Computed values

Mg2SO [I-42d] by r²SCAN (remark: doubtful: it includes the strain energy of another functional's geometry) => ΔH_mix relative to MgO (P42/mnm) and MgS (P42/mnm) 148.2 meV/atom